Simulation summary

With PBEsol, we obtain for MgAu5As in P4/mmm a bulk elastic modulus of 122 GPa.
Calculations on MnGeO3 in Pmma with LDA (remark: not the ground state) yield a mean density of states in a window of roughly ±0.2 eV centred on EF of 0.189 states/eV per atom, a spin polarisation near the Fermi level of 34.86 % and a largest local magnetic moment (spin contribution) of 4.268 μ_B. Measurements on MnGeO3 (orthopyroxene (enstatite type), Pbca) find an ordered moment of 4.27 μB (for Mn, 1.1 K, second Mn sublattice, neutron diffraction).
With PBEsol, we obtain for CsBeAs in P-6m2 (remark: doubtful) a direction-averaged optical dielectric constant of 7.788 and an orientationally averaged refractive index in the long-wavelength limit of 2.791.
Calculations on Cs2SeSO5 in P1 with HSE06 yield a lowest optical phonon frequency at Γ (imaginary shown as negative) of 36.96 cm-1.
With mBEEF, we obtain for CuBiSe2 in R3m a ΔEf of -0.17 eV atom⁻¹. In experiments on CuBiSe2 (phase not stated), the formation enthalpy is -105.9 kJ/mol, or -0.2744 eV/atom (298 K, EMF).
With LDA, we obtain for Sc3ZnN in Pm-3m a lowest optical phonon frequency at Γ (imaginary shown as negative) of 138.3 cm-1.
With HSE06, we obtain for Au2Ag8InSb in C2/m (at 10 GPa) a calculated band-gap energy of 0.00 eV.
Calculations on ScInS2 in R3m with BLYP yield a hole eff. mass (directional harmonic avg.) of 0.364 m_e.
Calculations on TaWGeSi3 in P4mm (-0.8% biaxial strain in the (100) plane) with r2SCAN yield a c of 8.001 Å, a density of 10.16 g/cm³, an average nearest-neighbor distance of 2.627 Å, a minimum first-shell coordination distance d_min of Ta of 2.655 Å, a maximum first-shell Ta–neighbour separation r_max of 2.710 Å and a strain perpendicular to the (100) plane of 0.636 %.
Calculations on Sr2Ca4TeSe5 in C2 (+3.38% shear strain between [100] and [010]) with HSE06 yield a calculated band-gap energy of 2.77 eV.
Calculations on W2Se2STe in Cm with vdW-DF-C09 (remark: doubtful) yield a hole eff. mass (directional harmonic avg.) of 2.123 m_e.
With HSEsol, we obtain for CaMgAu2Al in F222 a calculated band-gap energy of 0.00 eV.